DFT results

bare Si(100) in the p(2×2) buckled-dimer reconstruction, surface Si atom (bonded to 3 Si, and to Si of the adsorbate; 0.4 Å below the adsorbate-free surface's top heavy atom) beside intact adsorbed SiH2(NMe2)2, surface coverage 0.85 nm⁻² by PBEsol ΔSCF on r2SCAN+rVV10 geometries (remark: its lab check passed, but had no case like this; partly dissociated, with a bond stretched by over 18%) → core-level Si 2p3/2 binding energy (from the vacuum level of the adsorbate-free surface, calibrated to one measured line) 104.28 eV, core-level Si 2p3/2 binding-energy shift (relative to the substrate's own line) -0.06 eV
SiO2 (amorphous, Si-CH3 coverage 4.1 nm⁻²), Si atom (in Cl3Si; bonded to 3 Cl, and to O of the surface) of reacted SiCl4 (split into Cl3Si (on O) and Cl (on Si)), surface coverage 0.69 nm⁻² by PBEsol ΔSCF on r2SCAN+rVV10 geometries (remark: its lab check passed, but had no case like this; one small patch, and a learned potential made the glass; other products may be lower) → core-level Si 2p3/2 binding energy (from the vacuum level of the adsorbate-free surface, calibrated to one measured line) 108.39 eV, core-level Si 2p3/2 binding-energy shift (relative to the substrate's own line) 0.55 eV
Si-terminated bare CoSi2(111) surface (outermost trilayer Si-Co-Si), surface Si atom (bonded to 3 Co and 3 Si, and to Cl of the adsorbate; 0.1 Å below the adsorbate-free surface's top heavy atom) beside reacted GeCl4 (split into Cl3Ge (on Co and Si) and Cl (on Co and Si)), surface coverage 0.91 nm⁻² by r2SCAN ΔSCF on r2SCAN+rVV10 geometries (remark: its lab check passed, but had no case like this; other products may be lower) → core-level Si 2p3/2 binding energy (from the Fermi level, calibrated to one measured line) 99.57 eV, core-level Si 2p3/2 binding-energy shift (relative to the substrate's own line) 0.18 eV, initial-state part of the Si 2p3/2 shift (relative to the substrate's own line) 0.27 eV, final-state (screening) part of the Si 2p3/2 shift (relative to the substrate's own line) -0.09 eV
bare NiSi(010), in the setting Pnma, whose b is the shortest axis, surface Si atom (bonded to H, 4 Ni and Si; 0.1 Å above the adsorbate-free surface's top heavy atom) beside reacted H2S (split into SH (on Si) and H (on Si)), coverage 0.89 per nm² by RPBE ΔSCF on r2SCAN+rVV10 geometries (remark: its lab check passed, but had no case like this; the thin slab distorts; the surface is metastable, as it has a lower form; other products may be lower) → core-level Si 2p3/2 binding energy (from the Fermi level, calibrated to one measured line) 99.23 eV, core-level Si 2p3/2 binding-energy shift (relative to the substrate's own line) -0.45 eV